DFT results

Sr2AgGa (space group No. 160), constrained to the Sr2CuGa lattice by MS-B86bl → DOS within ~0.2 eV of EF 0.868 states/eV per atom, average Fermi velocity 3.448 10⁵ m/s
NiPbH6 (space group R-3m) by B1WC → theoretical min. direct gap 3.115 eV
CClF3 (space group No. 36) by HSE06+D3 → theoretical energy gap 8.69 eV
ordered LaAs0.8P0.2 (space group No. 139) by AM05 (remark: doubtful: it includes the strain energy of another functional's geometry) → E_form -1.54 eV atom⁻¹